Calculated properties

1. Ge$_4$SeS$_3$ (P$\bar{1}$, triclinic), Cd$_{Ge}$ center, an ordered alloy, on the 2i site with 3 S neighbours at a mean 2.44 Å: HSE d$_{min}$(Cd–S), q = 0 2.56 Å, off-center displacement of Cd (charge state 0) 0.33 Å, d$_{min}$(Cd–S), q = -2 2.64 Å, off-center displacement of Cd (charge state -2) 0.34 Å